First-principles data

| formula | space group | functional | remark | E$_{form}$ [eV atom⁻¹] |
|---|---|---|---|---|
| orthorhombic LaIn$_{2}$O$_{4}$ | Cmcm, orthorhombic | DFT-r2SCAN | - | -2.19 |
| orthorhombic SnPd | - | BEEF-vdW | - | -0.48 |
| rhombohedral ScInTe$_{2}$ | R$\bar{3}$m, rhombohedral | MACE-MPA-0 (machine-learned potential) | - | -0.88 |
| rhombohedral Ag$_{8}$SF$_{6}$ | R$\bar{3}$, rhombohedral | PET-MAD-S 1.6+D3(BJ) (machine-learned potential) | - | -0.97 |
| cubic TiCo$_{4}$Pt | F$\bar{4}$3m, cubic | OFR2 | doubtful: it includes the strain energy of another functional's geometry | -0.29 |
| trigonal LaTiCu$_{2}$Ni$_{2}$ | P$\bar{3}$m1, trigonal | DFT-PBEsol | - | -0.19 |
| rhombohedral Pb$_{4}$S$_{3}$ | R$\bar{3}$m, rhombohedral | PET-OMat-S (machine-learned potential) | - | -0.35 |
| Ag2GaBiGeO6 | C2 | DFT-r2SCAN | - | -1.20 |
| triclinic La$_{4}$Ga$_{3}$FeO$_{12}$ | P$\bar{1}$, triclinic | rMS-RPBEl | doubtful: it includes the strain energy of another functional's geometry | -2.49 |
| tetragonal Y$_{12}$AlSn$_{3}$ | P4/mmm, tetragonal | MACE-MPA-0 (machine-learned potential) | - | -0.37 |
| tetragonal Pt$_{2}$Ni$_{3}$ | I4/mmm, tetragonal | DFT-r2SCAN | - | -0.09 |
| trigonal Pd$_{2}$NiSi$_{2}$ | P3m1, trigonal | DFT-PBEsol | - | -0.16 |
| orthorhombic ZnCoO$_{2}$ | Pmmm, orthorhombic | DFT-r2SCAN | doubtful: it includes the strain energy of another functional's geometry | -1.30 |
| tetragonal Fe$_{3}$Ir$_{4}$ | I4/mmm, tetragonal | DFT-PBEsol | doubtful | 0.01 |
| orthorhombic MoCu$_{3}$RuNi$_{3}$ | Aem2, orthorhombic | SevenNet-0 (machine-learned potential) | - | 0.09 |
| hexagonal PbTiTeO$_{6}$ | P$\bar{6}$c2, hexagonal | mBEEF | - | -2.01 |
| monoclinic In$_{2}$Si$_{2}$O$_{7}$ | C2/m, monoclinic | SevenNet-0 (machine-learned potential) | - | -2.28 |
| cubic Ag$_{2}$ReCl$_{6}$ | Fm$\bar{3}$m, cubic | MACE-MPA-0 (machine-learned potential) | - | -0.50 |
| triclinic BaBiO$_{3}$ | P$\bar{1}$, triclinic | DFT-PBEsol | - | -1.94 |
| rhombohedral Ge$_{4}$SnSe$_{2}$Te$_{3}$ | R3m, rhombohedral | BEEF-vdW | doubtful: it includes the strain energy of another functional's geometry | -0.16 |
| La2MnPd3P4 | P-4m2 | DFT-r2SCAN | not the ground state | -1.06 |
| BaSr2Cu4 | Immm | DFT-r2SCAN | - | -0.01 |
| tetragonal WAl$_{3}$ | I4/mmm, tetragonal | WC | - | -0.10 |
| rhombohedral Ag$_{3}$SnF$_{7}$ | R3m, rhombohedral | PET-MAD-S 1.6 (machine-learned potential) | - | -1.89 |
| Ge6SSe2Te3 | C2/m | SCAN | doubtful: it includes the strain energy of another functional's geometry | -0.09 |
| Zr2CoSb | P21/m | DFT-HSE06 | - | -0.51 |
| ScWN3 | C2/m | DFT-PBEsol | - | -1.00 |
| tetragonal TiW$_{5}$Al$_{2}$ | P$\bar{4}$m2, tetragonal | SevenNet-l3i5 (machine-learned potential) | - | -0.15 |
| tetragonal Lu$_{2}$IrCo | P4/mmm, tetragonal | revTPSS | doubtful: the cell may not be fully relaxed | -0.66 |
| Nb2CoNi2Si4 | P3m1 | SCAN | doubtful: it includes the strain energy of another functional's geometry | -0.22 |
| LaYZn2Ga2 | P-3m1 | SevenNet-l3i5 (machine-learned potential) | - | -0.58 |
| monoclinic Bi$_{3}$SbS$_{3}$ | P2$_{1}$/m, monoclinic | PET-OMAD-S (machine-learned potential) | - | -0.21 |